Crystal & Space group & Method & Remark & Highest zone-center phonon [cm⁻¹] \\
\hline
trigonal SnTiS3Se & No. 156 & LDA & without LO-TO splitting & 368 \\
ThSb & Pm-3m & r²SCAN & without LO-TO splitting & 111 \\